r²SCAN+rVV10 predicts that AuRbH (Cmmm) has an effective hole mass parallel to a of 0.24 m_e, a c-axis hole effective mass of 0.98 m_e and a hole effective mass along the b axis of 5.3 m_e.

r²SCAN+rVV10 predicts that LiNa2AsBr6 (R3) has an ab-plane hole mass of 4.5 m_e and a c-axis hole effective mass of 12 m_e.